First-principles data

| Crystal | Space group | Case | Theory | Vacuum work function [eV] |
|---|---|---|---|---|
| (11-20)-oriented rhombohedral CrTiSiN surface | R3m | 5.8 Å thick film | DFT-PBEsol | 3.71 |
| LaScRhSi2 | I-4m2 | (100) surface, 8.3 Å film | vdW-DF | 2.85 |